formula & space group & system & method & calculated band gap E$_{g}$ [eV] \\
\hline
CrTiZrN$_{3}$ (110) surface & I4mm & 8.7 Å film & HSE06 hybrid DFT & 0.0 \\
Pd$_{4}$AuZn$_{5}$ & P4/mmm & - & HSE06 hybrid DFT & 0.0 \\